r2SCAN gives jadeite (AlNaSi2O6) a magnetic moment per atom of 0.0 μB per atom. r2SCAN+U predicts that MoTaO5 (No. 15) (remark: the magnetic order is undecided) has a magnetic moment per atom of 0.1 μB per atom. a photovoltaic cell's simulation (drift-diffusion from r2SCAN+rVV10 and HSE06, with an input set by hand) predicts that anti-Ruddlesden–Popper Ca4As2O (No. 139) (light: lamp, lifetime: 1, gap: HSE06, bands: semilocal, shift: -0.13) (remark: with an input set by hand) has a light-to-electricity conversion efficiency under the lamp of 14.88 %, an open-circuit voltage under lamp illumination of 0.81 V, a short-circuit responsivity under the lamp spectrum of 236 mA/W and a fill factor under lamp illumination of 78 %. PBEsol gives AlB2-type YB2 (No. 191) a magnetic moment per atom of 0.0 μB per atom. r2SCAN gives HfZnN2 (No. 156) a D_calc of 9.37 g cm⁻³, an energy relative to competing phases of -69 meV/atom and an E_coh of 5.53 eV/atom. r2SCAN gives Li4Sr3Si2N6 (C2/m) a formation enthalpy of -1.1 eV/atom. r2SCAN+U predicts that MnSnF4 (Cmc21) has a compression modulus of 34 GPa. HSE06 predicts that AlSI (No. 14) has a calculated smallest direct gap of 3.87 eV.